Calculated properties

An O atom (bonded to 1 Ga and 2 Zn at 1.79 to 1.95 Å) in melt-quenched amorphous InGaZnO4 (quench rate 270 K/ps) (quenched, defect-free, sample ID 7) was studied in LAK on r²SCAN geometries (remark: such values missed their lab check; a learned potential made the glass), where its quadrupole coupling C_Q of ¹⁷O equals 4.78 MHz.